{"formula": "Pb12S10TeSe", "sg": "C2/m, #12", "xc": "B3LYP", "remark": "doubtful: it includes the strain energy of another functional's geometry", "energy of mixing from Pb6S5Te and Pb6S5Se in the C2/m structure [meV/atom]": 1.160}